[r2SCAN] Li9Y (space group R-3m): highest zone-centre line's slope with pressure = 33.77 cm⁻¹ per GPa, highest zone-centre line's Grüneisen parameter = 1.48, highest Raman-active line's slope with pressure = 31.19 cm⁻¹ per GPa, least Grüneisen parameter of a zone-centre line above 50 cm⁻¹ = 0.59, bulk modulus under hydrostatic pressure = 14 GPa
[PBEsol] NbSiAs (space group P4/nmm): rise of pressure for each kelvin at fixed volume and 300 K by PBEsol = 3.54 MPa/K